First-principles data

HSE gives BaIr2Ga9 (P6/mmm) a near-Fermi-level density of states (DOS, window half-width ≈ 0.4 eV) of 0.144 states/eV per atom. r2SCANh gives a neutral vacant H site in CsH (P-6m2) (periodic cell with 36 atoms) a calculated largest spacing between adjacent energy levels near the Fermi level of 2.153 eV, a calculated HOMO-LUMO gap of 1.236 eV, a M_tot per cell of 1 μB and a largest on-site spin moment of 0.018 μB. Measurements on CsH (Fm-3m) find a band gap of 4.4 eV (at zero pressure). DFT-LDA gives Li at the Mg position in Mg₃Ir₂CuIn₃ (P-62m) (substituted fraction x = 1/9) a near-Fermi-level density of states (DOS, window half-width ≈ 0.4 eV) of 0.396 states/eV per atom. DSH gives Rb₂TeCl₄I₂ (I4/m) a calculated band gap Eg of 3.39 eV. HSEsol+SOC gives MoRuGe (P-6m2) a near-Fermi-level density of states (DOS, window half-width ≈ 0.2 eV) of 0.281 states/eV per atom and an average vF of 6.310 10⁵ m/s. GGA-PBEsol predicts that a neutral vacant Nb site (site 2 of 3) in ordered Ta₀.₅Nb₁.₅O₅ (P1) (periodic cell with 28 atoms) has a M_tot per cell of 1 μB and a largest on-site spin moment of 0.375 μB. r2SCAN+D3(BJ)-ATM predicts that a Zr₃Ga₃Al(100) slab (C2/m) (9.7 Å thick film) (remark: doubtful: it includes the strain energy of another functional's geometry) has a surface energy per unit area of 1.89 J/m2. SevenNet-l3i5 (machine-learned potential) predicts that ordered Sr₀.₅Ca₀.₅Se₂ (P4/nbm) has an elastic stiffness coefficient c44 of 20.97 GPa, a νH of 0.273, a polycrystalline longitudinal elastic wave velocity vl of 3.799 km/s, a S-wave velocity of the polycrystalline material of 2.123 km/s and a θD^el of 236.5 K. PET-OMat-S (machine-learned potential) predicts that a SrAg₃Ga₂(100) slab (C2/m) (14.8 Å thick film) has a surface energy per unit area of 0.63 J/m2. GGA-PBEsol predicts that Mg₄Rh₈Al₃Si (Pm-3m) (remark: doubtful) has a near-Fermi-level density of states (DOS, window half-width ≈ 0.4 eV) of 0.264 states/eV per atom and a MgRh₂Si–MgRh₂Al mixing energy (Fm-3m endmembers as reference) of -26.23 meV per atom. r²SCAN gives an YPd₅Al₂(100) slab (I4/mmm) (8.2 Å thick film) a calculated band gap Eg of 0.00 eV. GGA-PBEsol predicts that a Ba₂SrSeO₆(110) slab (Fm-3m) (11.8 Å thick film) has an EA of 2.79 eV.